Simulation summary

Bi₂O₂Se [I4/mmm, no. 139]
functional: DFT-PBE
Voigt–Reuss–Hill shear modulus: 25.24 GPa
aggregate Young's modulus Y (VRH): 68.25 GPa
single-crystal elastic constant C11: 148.4 GPa
single-crystal elastic constant C12: 67.57 GPa
single-crystal elastic constant C13: 39.75 GPa
expt.: Young's modulus = 59.9 GPa

Sb4P3I3 [Pm], at 1 GPa
functional: DFT (r2SCAN)
remark: doubtful
D(E) averaged from about 0.4 eV below to about 0.4 eV above EF: 0.226 states/eV per atom

hafnium titanium nitride (HfTi₃N₄) [Cmmm, no. 65]
functional: DFT-PBEsol
D(E) averaged from about 0.2 eV below to about 0.2 eV above EF: 0.405 states/eV per atom

AlB₂Sb₂P [P3m1, no. 156]
functional: HSEsol
calculated band gap: 0.00 eV